{"formula": "Tb2Mg3Ni2", "sg": "Cmmm", "xc": "r²SCAN", "mean Tb Bader volume [Å^3]": 19.1, "mean Mg Bader volume [Å^3]": 22.2, "mean Ni Bader volume [Å^3]": 22.6}
{"formula": "Ba2Zn4AlSi3", "sg": "P-4m2", "xc": "r²SCAN", "mean Ba Bader volume [Å^3]": 24.8, "mean Zn Bader volume [Å^3]": 17.6, "mean Al Bader volume [Å^3]": 17.1, "mean Si Bader volume [Å^3]": 23.6}
{"formula": "monoclinic Sc4RuTe", "sg": "P2_1/m", "xc": "r²SCAN", "mean Sc Bader volume [Å^3]": 14.8, "mean Ru Bader volume [Å^3]": 33.5, "mean Te Bader volume [Å^3]": 40.0}
{"formula": "monoclinic Sr2CeHfO6", "sg": "P2_1/c", "xc": "r²SCAN", "mean Sr Bader volume [Å^3]": 16.8, "mean Ce Bader volume [Å^3]": 15.3, "mean Hf Bader volume [Å^3]": 10.0, "mean O Bader volume [Å^3]": 14.8}
{"formula": "triclinic C24H32N6O2S4", "sg": "P-1", "xc": "r²SCAN+rVV10", "mean C Bader volume [Å^3]": 10.0, "mean H Bader volume [Å^3]": 6.2, "mean O Bader volume [Å^3]": 17.0, "mean N Bader volume [Å^3]": 13.0, "mean S Bader volume [Å^3]": 29.2}
{"formula": "triclinic YPSe2S2", "sg": "P-1", "xc": "r²SCAN+rVV10", "mean Y Bader volume [Å^3]": 15.1, "mean P Bader volume [Å^3]": 12.1, "mean Se Bader volume [Å^3]": 32.7, "mean S Bader volume [Å^3]": 31.0}
{"formula": "tetragonal Sc2MgRh5B2", "sg": "P4/mbm", "xc": "r²SCAN", "mean Sc Bader volume [Å^3]": 10.0, "mean Mg Bader volume [Å^3]": 5.1, "mean Rh Bader volume [Å^3]": 18.9, "mean B Bader volume [Å^3]": 7.4}
{"formula": "rhombohedral SrNi(SO4)2", "sg": "R-3", "xc": "r²SCAN+U", "mean Sr Bader volume [Å^3]": 16.9, "mean Ni Bader volume [Å^3]": 8.8, "mean S Bader volume [Å^3]": 3.4, "mean O Bader volume [Å^3]": 13.3}